Computed values

* Au₅Sn in R32, Cd atom occupying a Sn lattice site, 1 of 4 replaced: PET-OMat-S (machine-learned potential) substitution energy E_sub -0.19 eV
* CaF2 in Pmc21, (010) surface, 12.5 Å film: DFT (r2SCAN) E_vac − E_CBM 1.85 eV
* WReMoS3Se3, sheet: MACE-MPA-0 (machine-learned potential) heat of formation -0.58 eV/atom
* BiCuSeO (100) surface in P4/nmm, 7.9 Å thick: DFT (r2SCAN) E_vac − E_CBM 3.68 eV